| Compound | System | Theory | Remark | Apparent activation energy relative to the gas-phase reactant [eV] |
|---|---|---|---|---|
| the reaction Ru(C2H5)Cp(CO)2* → Ru(C2H5)Cp(CO)* + CO* on Ru(10-15) precovered with 8.9 O per nm² | 1.69 nm² cell | RPBE//rev-vdW-DF2 | the layer has a lower arrangement that the search missed; the barrier may be too high, as the path starts above the reactants' lowest state; the layer rearranges into a higher form than its reference, and a lower one may exist; the search may have missed a lower arrangement of the layer | 0.52 |
| reaction MoH2Cp2* → MoHCp2* + H* on Mo(110) precovered with 10.3 CO per nm² | periodic surface cell of 1.75 square nanometres | rev-vdW-DF2 | this method missed its lab check on clean surfaces' barriers; any barrier to entering the layer is left out | -1.41 |
| elementary step Rh(CH$_{2}$CHCH$_{2}$)(CO)$_{2}$* → Rh(CH$_{2}$CCH$_{2}$)(CO)$_{2}$* + H* on the I-precovered (7.6 per nm²) Si-terminated RhSi(011) surface of MnP type, axes b < a < c | periodic surface cell of 1.58 square nanometres | RPBE//rev-vdW-DF2 | - | 3.59 |
| splitting of surface-bound CH$_{3}$CH$_{2}$I into surface-bound CH$_{3}$CHI and one hydrogen adatom on iridium (111) precovered with methylcyclopentadienyl at an areal density of 1.9 nm⁻² | periodic surface cell of 1.61 square nanometres | r2SCAN+rVV10//rev-vdW-DF2 | the same calculation in rev-vdW-DF2 missed its lab check on clean surfaces' barriers; the barrier may be too high, as the path starts above the reactants' lowest state; any barrier to entering the layer is left out | -0.15 |